r2SCAN+D3(BJ) predicts that Hf3V2S10 [C2/m] has an average layer-to-layer distance of 5.834 Å.